{"formula": "ScGe₂(010)/Sr₃Ti₂O₇(001) junction, coincidence cell 2", "xc": "r2SCAN+rVV10", "remark": "this method failed a lab check: work of separation", "work of separation [J/m²]": 1.04}
{"formula": "P213 OsSi(110) on P21/m HfSe3(001)", "xc": "r2SCAN+rVV10", "work of separation [J/m²]": 0.987, "shortest distance across [Å]": 2.54, "interface dipole [eV]": 0.193}
{"formula": "Na(100)/FeB(110) junction, coincidence cell 2", "xc": "r2SCAN+rVV10", "work of separation [J/m²]": 1.53, "shortest distance across [Å]": 2.62, "contact potential [eV]": -2.19}
{"formula": "LiAlGe(110)/MgF₂(110) junction", "xc": "r2SCAN+rVV10", "work of separation [J/m²]": 0.513, "shortest distance across [Å]": 1.81, "interface dipole [eV]": -0.0567}